First-principles data

Within transition-state theory on r²SCAN+rVV10, a single adsorbed tungsten atom on (111)-oriented aluminum strained 3% in biaxial tension (remark: not checked against measurements; functionals disagree on its spin; the prefactor is assumed, and may be tenfold off) is found to have a hopping rate per path in the easiest direction at 25 °C of 1100 s⁻¹, a hopping rate per path in the easiest direction at 100 °C of 130000 s⁻¹, a hopping rate per path in the easiest direction at 250 °C of 3.1e+07 s⁻¹ and a hopping rate per path in the easiest direction at 400 °C of 6.8e+08 s⁻¹.
an isolated Ru atom adsorbed on Cu(111) covered by two pseudomorphic Rh overlayers was studied in transition-state theory on RPBE (remark: not checked against measurements; the adatom is metastable, as it's lower once it enters or rearranges the surface; the adatom is partly embedded, or the surface buckles under it; probably depends on the cell's size; functionals disagree on its spin; the added element's arrangement is assumed; the prefactor is assumed, and may be tenfold off), where its hopping rate per path in the easiest direction at 25 °C equals 7.9e+10 s⁻¹ and its hopping rate per path in the easiest direction at 100 °C equals 2.4e+11 s⁻¹.
one adsorbed In atom on an W(110) substrate was studied in transition-state theory on PBEsol with r²SCAN+rVV10's prefactor (remark: the same calculation in r2SCAN+rVV10 missed its lab check on barriers), where its hopping rate per path in the easiest direction at 25 °C equals 5.5e+07 s⁻¹, its hopping rate per path in the easiest direction at 100 °C equals 4.7e+08 s⁻¹, its hopping rate per path in the easiest direction at 250 °C equals 5.3e+09 s⁻¹ and its hopping rate per path in the easiest direction at 400 °C equals 2e+10 s⁻¹.
Within transition-state theory on PBEsol, one adsorbed Al atom on an Rh(110) substrate (remark: the same calculation in r2SCAN+rVV10 missed its lab check on barriers) is found to have a hopping rate per path in the easiest direction at 25 °C of 3.9e+07 s⁻¹, a hopping rate per path in the easiest direction at 100 °C of 3.8e+08 s⁻¹, a hopping rate per path in the easiest direction at 250 °C of 5e+09 s⁻¹ and a hopping rate per path in the easiest direction at 400 °C of 2.1e+10 s⁻¹.
a single tin atom on the ruthenium (0001) surface covered by a full monolayer of hydrogen at fcc hollow sites was studied in transition-state theory on rev-vdW-DF2 with r²SCAN+rVV10's prefactor (remark: the same calculation in r2SCAN+rVV10 missed its lab check on barriers), where its hopping rate per path in the easiest direction at 25 °C equals 130 s⁻¹, its hopping rate per path in the easiest direction at 100 °C equals 16000 s⁻¹, its hopping rate per path in the easiest direction at 250 °C equals 4e+06 s⁻¹ and its hopping rate per path in the easiest direction at 400 °C equals 8.5e+07 s⁻¹.
one adsorbed C atom on an Ag(110) substrate was studied in transition-state theory on PBEsol with r²SCAN+rVV10's prefactor (remark: the same calculation in r2SCAN+rVV10 missed its lab check on barriers; the adatom is metastable, as it's lower once it enters or rearranges the surface), where its hopping rate per path in the easiest direction at 25 °C equals 9.6e+08 s⁻¹, its hopping rate per path in the easiest direction at 100 °C equals 5.5e+09 s⁻¹, its hopping rate per path in the easiest direction at 250 °C equals 4.1e+10 s⁻¹ and its hopping rate per path in the easiest direction at 400 °C equals 1.2e+11 s⁻¹.
an isolated O adatom on the bare InAs(110) surface was studied in transition-state theory on PBEsol with r²SCAN+rVV10's prefactor (remark: the same calculation in r2SCAN+rVV10 missed its lab check on barriers; the saddle lies beneath the surface; the prefactor is assumed, and may be tenfold off), where its hopping rate per path in the easiest direction at 25 °C equals 2.9e-12 s⁻¹, its hopping rate per path in the easiest direction at 100 °C equals 2.4e-07 s⁻¹, its hopping rate per path in the easiest direction at 250 °C equals 0.094 s⁻¹ and its hopping rate per path in the easiest direction at 400 °C equals 120 s⁻¹.
Within transition-state theory on RPBE with r²SCAN+rVV10's prefactor, an isolated Nb adatom on the bare ZrN(100) surface (remark: the same calculation in r2SCAN+rVV10 missed its lab check on barriers; the program warned about an electronic state) is found to have a hopping rate per path in the easiest direction at 25 °C of 2.1e-07 s⁻¹, a hopping rate per path in the easiest direction at 100 °C of 0.0015 s⁻¹, a hopping rate per path in the easiest direction at 250 °C of 40 s⁻¹ and a hopping rate per path in the easiest direction at 400 °C of 11000 s⁻¹.
Pd/1T-ZrS2 monolayer (single adatom) was studied in transition-state theory on HSE06//r²SCAN+rVV10 with r²SCAN+rVV10's prefactor (remark: the same calculation in r2SCAN+rVV10 missed its lab check on barriers), where its hopping rate per path in the easiest direction at 25 °C equals 6.7 s⁻¹, its hopping rate per path in the easiest direction at 100 °C equals 1500 s⁻¹, its hopping rate per path in the easiest direction at 250 °C equals 690000 s⁻¹ and its hopping rate per path in the easiest direction at 400 °C equals 2.1e+07 s⁻¹.
one adsorbed S atom on an Ir(111) substrate was studied in transition-state theory on RPBE with r²SCAN+rVV10's prefactor (remark: the same calculation in r2SCAN+rVV10 missed its lab check on barriers), where its hopping rate per path in the easiest direction at 25 °C equals 110 s⁻¹, its hopping rate per path in the easiest direction at 100 °C equals 16000 s⁻¹, its hopping rate per path in the easiest direction at 250 °C equals 4.7e+06 s⁻¹ and its hopping rate per path in the easiest direction at 400 °C equals 1.1e+08 s⁻¹.
one adsorbed C atom on an Pd(100) substrate was studied in transition-state theory on RPBE with PBEsol's prefactor (remark: the same calculation in r2SCAN+rVV10 missed its lab check on barriers; the saddle lies beneath the surface; the program warned about an electronic state; the slab's magnetism may be an artefact), where its hopping rate per path in the easiest direction at 25 °C equals 3.6e-05 s⁻¹, its hopping rate per path in the easiest direction at 100 °C equals 0.11 s⁻¹, its hopping rate per path in the easiest direction at 250 °C equals 1100 s⁻¹ and its hopping rate per path in the easiest direction at 400 °C equals 170000 s⁻¹.